PBEsol on HSE06 geometries run on theta-aluminium oxide in C2/m, pair made of a hafnium dopant on an aluminum site and a silicon dopant on an aluminum site, charge -1, spin 1/2, on the Al site with 4 O at a mean 1.77 Å and the Al site with 6 O at a mean 1.93 Å, about Cs symmetry, nucleus: Al with 6 O at 1.78 to 1.98 Å, 3.08 Å from the atom with the most spin, mean of 2 alike finished: e²qQ/h of ²⁷Al = -5.46 MHz, Voronoi spin population of the atom = 0.009 electrons
r²SCAN on HSE06 geometries run on wurtzite AlN in P63mc, B on Al's site next to a vacancy of N, charge 0, spin 1/2, about Cs symmetry, nucleus: Al with 4 N at 1.88 to 1.94 Å, 3.01 Å from the atom with the most spin finished: e²qQ/h of ²⁷Al = 3.06 MHz, Voronoi spin population of the atom = 0.007 electrons